Q: What does PBEsol give for TiSe2 (P42/mnm)?
A: The density of states N(E) averaged over approximately E$_F$ ± 0.2 eV is 0.216 states/eV per atom.

Task: estimate the HISS result for trigonal InCdVBr$_6$ (P312).
Answer: density of states N(E) averaged over approximately E$_F$ ± 0.2 eV 0.059 states/eV per atom, spin polarization near the Fermi level -76.31 % and highest spin magnetic moment among all atomic sites 2.703 μB

Q: What does LAK give for tetragonal RuCoNiAl$_3$ (P4mm) (ε$_{biax}$ = +1% in the (110) plane)?
A: The density of states N(E) averaged over approximately E$_F$ ± 0.2 eV is 0.323 states/eV per atom.

Task: estimate the PBEsol result for hexagonal Ti$_2$ZnN (P6$_3$/mmc) (uniaxially strained by +2.4% along [1-100]).
Answer: density of states N(E) averaged over approximately E$_F$ ± 0.2 eV 0.498 states/eV per atom, energy relative to the unstrained structure 6.051 meV/atom and axial stress under uniaxial loading (tensile positive) 6.410 GPa

Q: What does PBEsol give for rhombohedral TiW$_2$Nb$_3$C$_3$ (R3)?
A: The density of states N(E) averaged over approximately E$_F$ ± 0.2 eV is 0.420 states/eV per atom, the modulus of rigidity (Hill average) is 130.6 GPa, the Hill Young's modulus E$_H$ is 334.7 GPa, the C$_{11}$ is 468.8 GPa, the C$_{12}$ is 140.3 GPa and the C$_{13}$ is 151.3 GPa.

Task: estimate the r²SCAN result for Pd3CuSn2 (P4/mmm).
Answer: density of states N(E) averaged over approximately E$_F$ ± 0.2 eV 0.421 states/eV per atom, free-carrier plasma energy averaged over all directions 5.993 eV, intraband plasma frequency ω$_p$ (E ∥ ab) 6.169 eV, ħω_p,c 5.625 eV, orientationally averaged ρλ figure of merit 10.44 10⁻¹⁶ Ω m² and product of resistivity and electron mean free path in the ab plane 9.883 10⁻¹⁶ Ω m²

Task: estimate the HSE06 result for orthorhombic Ta$_2$Zr$_3$ (Fmmm).
Answer: density of states N(E) averaged over approximately E$_F$ ± 0.2 eV 1.240 states/eV per atom

Task: estimate the r2SCAN+D3(BJ) result for monoclinic ordered AgBr$_{1.5}$Cl$_{0.5}$ (Pm).
Answer: density of states N(E) averaged over approximately E$_F$ ± 0.2 eV 0.706 states/eV per atom, modulus of rigidity (Hill average) 8.37 GPa, Hill Young's modulus E$_H$ 22.33 GPa and isotropic Poisson ratio (VRH) 0.334

Task: estimate the r²SCAN result for tetragonal Y$_4$In$_2$O (I4/mmm) (remark: doubtful: the average over energy may be far from the value at the Fermi level itself, and can even change the other way).
Answer: density of states N(E) averaged over approximately E$_F$ ± 0.2 eV 0.301 states/eV per atom

Q: What does r²SCAN give for tetragonal TaAuPtPd (I-4m2)?
A: The density of states N(E) averaged over approximately E$_F$ ± 0.2 eV is 0.754 states/eV per atom, the mean Fermi speed is 2.807 10⁵ m/s, the free-carrier plasma energy averaged over all directions is 3.781 eV, the intraband plasma frequency ω$_p$ (E ∥ ab) is 4.247 eV, the ħω_p,c is 2.609 eV and the orientationally averaged ρλ figure of merit is 13.74 10⁻¹⁶ Ω m².

Task: estimate the PBEsol+U result for tetragonal AuCuAsO$_4$ (I-4).
Answer: density of states N(E) averaged over approximately E$_F$ ± 0.2 eV 0.434 states/eV per atom

Q: What does HSE06 give for tetragonal Ca$_2$IrGaN (P4/mmm)?
A: The density of states N(E) averaged over approximately E$_F$ ± 0.2 eV is 0.416 states/eV per atom, the modulus of rigidity (Hill average) is 44.80 GPa, the Hill Young's modulus E$_H$ is 114.5 GPa, the C$_{11}$ is 132.2 GPa, the C$_{12}$ is 12.75 GPa and the C$_{13}$ is 51.63 GPa.

Task: estimate the LDA result for tetragonal Pt$_2$GaSi (P4/mmm).
Answer: density of states N(E) averaged over approximately E$_F$ ± 0.2 eV 0.336 states/eV per atom and mean Fermi speed 8.000 10⁵ m/s

Task: estimate the PBEsol result for MgTi2Cr (P4/mmm).
Answer: density of states N(E) averaged over approximately E$_F$ ± 0.2 eV 1.042 states/eV per atom, mean Fermi speed 2.026 10⁵ m/s, modulus of rigidity (Hill average) 26.66 GPa, Hill Young's modulus E$_H$ 72.78 GPa, C$_{11}$ 201.4 GPa and C$_{12}$ 57.25 GPa

Q: What does LDA give for NiPTe (P3m1)?
A: The density of states N(E) averaged over approximately E$_F$ ± 0.2 eV is 0.420 states/eV per atom and the mean Fermi speed is 7.443 10⁵ m/s.

Task: estimate the r²SCAN result for orthorhombic ordered Ta$_{0.4}$Nb$_{0.6}$ (Fmmm).
Answer: density of states N(E) averaged over approximately E$_F$ ± 0.2 eV 1.381 states/eV per atom

Q: What does HSE12s give for hexagonal VP$_2$ (P6/mmm)?
A: The density of states N(E) averaged over approximately E$_F$ ± 0.2 eV is 0.436 states/eV per atom and the mean Fermi speed is 6.465 10⁵ m/s.

Q: What does MS-B86bl give for tetragonal BaCuAlSi$_2$ (I-4m2)?
A: The density of states N(E) averaged over approximately E$_F$ ± 0.2 eV is 0.207 states/eV per atom.

Q: What does r2SCAN+SOC give for LaRhAs (I41md) (-0.75% biaxial strain in the (001) plane)?
A: The density of states N(E) averaged over approximately E$_F$ ± 0.2 eV is 0.514 states/eV per atom, the energy relative to the unstrained structure is 0.930 meV/atom and the average in-plane normal stress (+ tensile, − compressive) is -0.859 GPa.

Task: estimate the PBEsol result for orthorhombic ZrV$_2$C (Cmcm).
Answer: density of states N(E) averaged over approximately E$_F$ ± 0.2 eV 0.740 states/eV per atom, modulus of rigidity (Hill average) 114.0 GPa, Hill Young's modulus E$_H$ 288.9 GPa, isotropic Poisson ratio (VRH) 0.267, polycrystalline longitudinal elastic wave velocity v$_l$ 7.254 km/s and transverse elastic wave velocity in the polycrystal 4.090 km/s

Q: What does AM05 give for orthorhombic ordered Rb$_{0.5}$Cs$_{0.5}$O$_3$ (Cmmm)?
A: The density of states N(E) averaged over approximately E$_F$ ± 0.2 eV is 1.553 states/eV per atom.

Task: estimate the HSE06 result for tetragonal AgYSn$_2$ (P4/mmm) (in the MgYSn$_2$ lattice).
Answer: density of states N(E) averaged over approximately E$_F$ ± 0.2 eV 0.353 states/eV per atom

Task: estimate the LDA result for trigonal ordered Ba$_{0.5}$Ca$_{0.5}$ (P-3m1).
Answer: density of states N(E) averaged over approximately E$_F$ ± 0.2 eV 1.468 states/eV per atom

Q: What does LDA give for tetragonal La$_3$ZnSn$_2$ (P4/mmm)?
A: The density of states N(E) averaged over approximately E$_F$ ± 0.2 eV is 0.882 states/eV per atom.

Q: What does HSE12s+SOC give for rhombohedral Hf$_2$Pt$_3$Al (R-3m)?
A: The density of states N(E) averaged over approximately E$_F$ ± 0.2 eV is 0.462 states/eV per atom.

Q: What does HSE06 give for TaMnTe4 (P2/m)?
A: The density of states N(E) averaged over approximately E$_F$ ± 0.2 eV is 0.302 states/eV per atom, the spin polarization near the Fermi level is 59.62 % and the highest spin magnetic moment among all atomic sites is 4.244 μB.

Q: What does MS1 give for NiAgCu3 (Imm2) (+3% biaxial strain in the (001) plane, other dimensions held)?
A: The density of states N(E) averaged over approximately E$_F$ ± 0.2 eV is 0.476 states/eV per atom.

Q: What does OFR2 give for tetragonal NbNi$_2$Zn (P4/mmm)?
A: The density of states N(E) averaged over approximately E$_F$ ± 0.2 eV is 0.572 states/eV per atom and the mean Fermi speed is 4.145 10⁵ m/s.

Q: What does HSE06 give for SrRuIrAs2 (I-4m2)?
A: The density of states N(E) averaged over approximately E$_F$ ± 0.2 eV is 0.285 states/eV per atom.

Task: estimate the PBEsol result for hcp Ru (uniaxially strained by -1% along [1-100]).
Answer: density of states N(E) averaged over approximately E$_F$ ± 0.2 eV 0.780 states/eV per atom, mean Fermi speed 6.683 10⁵ m/s, energy relative to the unstrained structure 2.178 meV/atom and axial stress under uniaxial loading (tensile positive) -5.603 GPa

Task: estimate the LDA (VWN) result for MoPt3 (Pmmm).
Answer: density of states N(E) averaged over approximately E$_F$ ± 0.2 eV 0.739 states/eV per atom and mean Fermi speed 5.202 10⁵ m/s

Task: estimate the HSE06 result for tetragonal YTaAs (I4/mmm) ((001)-plane biaxial strain: +2.25%, cell clamped out of plane) (remark: doubtful: the k-mesh, or the interpolation on it, may be too coarse).
Answer: density of states N(E) averaged over approximately E$_F$ ± 0.2 eV 0.531 states/eV per atom